DFT results

Task: estimate the PBEsol ΔSCF on r2SCAN geometries result for substitutional Si on the Hf site neighboring substitutional C on the O site (Si_Hf–C_O) in monoclinic HfO₂ in No. 14 (charge +2, on the O site with 3 Hf at 2.04 to 2.14 Å, atom: C with 2 O at 1.44 to 1.48 Å, 1 Si at 1.84 Å and 1 Hf at 2.41 Å, part of the defect) (remark: such values missed their lab check).
Answer: core-level C 1s binding-energy shift (relative to interstitial C at charge +4) -5.91 eV

Task: estimate the r2SCAN molecular dynamics result for one impact of a neutral 15 eV Ar atom on pristine tungsten (110) surface (normally incident on a substrate at 0 K, aimed 0.1 Å off the center of the widest hollow among the outermost atoms, along a line 1.57 and 1.73 Å from two top-layer tungsten atoms, depths from the outermost substrate atom, negative on the vacuum side) (remark: one trajectory, not a mean).
Answer: gain in potential energy (at 52.1 fs) 10.95 eV, gain in potential energy (at 70.2 fs) 4.38 eV, gain in potential energy (at 82.6 fs) 4.80 eV, gain in potential energy (at 94.1 fs) 5.74 eV, gain in potential energy (at 105.5 fs) 5.89 eV and gain in potential energy (at 150.3 fs) 5.80 eV

Q: What does harmonic transition-state theory on rev-vdW-DF2 give for H abstraction from BH₃* forming BH₂* and H* on Rh(111) functionalized with 1.3 acac per nm² (1.57 nm² cell, acac: acetylacetonate) (remark: this method missed its lab check on clean surfaces' barriers; a bond is so stretched that an adsorbate may be little more than its pieces)?
A: The log10 of the backward rate constant in s⁻¹ (300 °C, per site at unit coverages) is 11.0.

Task: estimate the transition-state theory on ωB97M-V//r2SCAN+rVV10 result for 1-hexene adsorbed on SiOCH, modeled as methylated amorphous SiO₂ with 2.8 Si-CH₃ and 1.4 OH per nm² (slab cell with a surface area of 1.45 nm²) (remark: not checked against measurements; one patch of a glass that a learned potential made; the slab may have a lower form).
Answer: Arrhenius activation energy of molecular desorption (250 °C) 0.59 eV, log10 of the rate constant of molecular desorption in s⁻¹ (150 °C) 10.0, log10 of the rate constant of molecular desorption in s⁻¹ (250 °C) 11.4, log10 of the rate constant of molecular desorption in s⁻¹ (350 °C) 12.3 and log10 of the rate constant of molecular desorption in s⁻¹ (450 °C) 12.9